First-principles data

| compound | case | method | remark | result |
|---|---|---|---|---|
| W substituting for Ni at the coincidence interface of NiAl(110) with N-terminated wurtzite AlN(000-1) | one solute atom per 0.93 nm², matched at 8:11 surface cells, rotated by 12.4°, AlN strained by 3.7% and -2.7% | r2SCAN meta-GGA | not checked against measurements; an idealized interface, with no sites tried inside the AlN; the conductor would break within itself first | free-surface segregation energy from a substitutional site in bulk NiAl (negative if bound) (solute on the NiAl fracture surface) -1.60 eV |
| near-interface Ge vacancy in pseudomorphic Ge on Si(001) | 8.0 Å into the Ge from interface 1, at a site bonded to 4 Ge | r2SCAN meta-GGA | one site in one model; the same calculation in HSE06 missed its lab check | transition level above valence band of Ge (-1/-2) 0.06 eV |